Calculated properties

LAK with a full core hole on r2SCAN geometries predicts that an O atom (of a hydroxyl; neighbours In at 2.14 Å (which has 5 O), In at 2.25 Å (5 O); H at 0.979 Å; 0.98 Å from the defect) at interstitial H (charge +1; as a hydroxyl; nearest metals In at 2.6 Å, In at 2.6 Å, In at 2.6 Å, Zn at 2.7 Å and Zn at 3.0 Å) in a-InGaZnO<sub>4</sub> obtained at a quenching rate of 3 K ps⁻¹ (remark: such values missed their lab check; a learned potential made the glass) has a shift of the onset of the O K-edge absorption (relative to the same atom without the defect) of 1.64 eV and a shift of the centroid of the O K-edge absorption (relative to the same atom without the defect) of 0.74 eV.